Computed values

[r²SCAN] BaSrRu4P4 (Cmmm, no. 65): average distance from Sr to its 22 nearest neighbors = 3.639 angstrom